Simulation summary

## H/Si(001)-(2×1) (fully covered apart from the reacting sites), band of the rock of GeH3 bonded to Si (mixed with the motion of the slab's own bonds; 2 modes per cell) at the reacting site after the step Ge2H6(g) → GeH3* + GeH3* (at the two atoms of one dimer (bare Si and bare Sn)), 2.4 nm² surface cell
r2SCAN+rVV10 results
remark: not checked against measurements; the product may have lower forms
per-cell infrared absorption intensity for light polarized normal to the surface: 1.5 km/mol

## zinc blende SiGe (space group F-43m, no. 216), vanadium interstitial migration, an ordered alloy, path: the lowest for long-range travel, charge 0
r²SCAN results
remark: a change of spin could lower the barrier; not checked against measurements
lowest principal value of the elastic dipole difference, saddle point minus orientation-averaged ground state (positive = expansive): 3.2 eV
intermediate principal component of the activation elastic dipole, saddle point minus orientation-averaged ground state (positive if it expands the crystal): 6.2 eV
maximum eigenvalue of the elastic dipole difference P_saddle − ⟨P_gs⟩, with ⟨ ⟩ the average over orientations (positive = expansive): 10.1 eV